Computed values

Q: What does PBEsol on HSE06 geometries give for interstitial C next to interstitial N in diamond cubic Si in Fd-3m (charge 0, spin 1/2, about Cs symmetry, nucleus: Si with 4 Si at 2.32 to 2.36 Å, 3.36 Å from the atom with the most spin, mean of 2 alike) (remark: the isotropic part lacks core polarization)?
A: The isotropic ²⁹Si hyperfine coupling a is -49.4 MHz and the axial ²⁹Si hyperfine coupling b (A∥ = a + 2b) is -3.66 MHz.

Task: estimate the r2SCAN on HSE06 geometries result for P on Si's site next to interstitial H in β-Si3N4 in P63/m (charge -1, spin 1/2, about C1 symmetry, nucleus: Si with 4 N at 1.72 to 1.74 Å, 2.59 Å from the atom with the most spin) (remark: this charge is never the stable one; the isotropic part lacks core polarization).
Answer: isotropic ²⁹Si hyperfine coupling a -13.8 MHz and axial ²⁹Si hyperfine coupling b (A∥ = a + 2b) -1.73 MHz

Q: What does r2SCAN on HSE06 geometries give for a carbon divacancy (V(C)–V(C)) in beta-carborundum (3C polytype, charge +1, spin 1/2, about Cs symmetry, nucleus: Si with 3 C at 1.87 to 1.91 Å and 1 Si at 2.63 Å, with the most spin, mean of 2 alike) (remark: the isotropic part lacks core polarization)?
A: The isotropic ²⁹Si hyperfine coupling a is -235 MHz and the axial ²⁹Si hyperfine coupling b (A∥ = a + 2b) is -29.0 MHz.

Task: estimate the hybrid DFT (HSE06) result for the zirconium-vacancy pair (Zr(Si)–V(Si)) in low quartz (silicon(IV) oxide) (charge -1, spin 1/2, about C1 symmetry, nucleus: Si with 4 O at 1.59 to 1.71 Å, 2.43 Å from the atom with the most spin) (remark: the isotropic part lacks core polarization).
Answer: isotropic ²⁹Si hyperfine coupling a 10.1 MHz and axial ²⁹Si hyperfine coupling b (A∥ = a + 2b) -0.56 MHz